Simulation summary

| crystal | case | functional | remark | result |
|---|---|---|---|---|
| gaseous CoF4⁺ | septet, cation of: cobalt tetrafluoride | PBE0-D3(BJ)//ωB97X-D3(BJ) | the quintet is spin-contaminated, so the true gap may differ much; a ground state's spin is unsure | septet → quintet electronic energy change ΔEel 0.11 eV |
| an isolated pair of neutral Rh and Pt atoms | lowest electronic state found, head-on collision, by centre-of-mass energy | scalar-relativistic r2SCAN | not checked against measurements; lacks spin-orbit coupling, which matters here | closest-approach distance at 1 eV 1.815 Å; closest-approach distance at 3 eV 1.751 Å; closest-approach distance at 10 eV 1.616 Å; closest-approach distance at 30 eV 1.433 Å; closest-approach distance at 100 eV 1.192 Å |